Formula, Symmetry, Method, Overall share of the conduction edge's spins on one axis in PBE [%], Valence-band valley splitting (PBE) [meV]
Bi1 F3 Hg1, "R3m, rhombohedral", PBE with spin-orbit coupling, 50, 0.000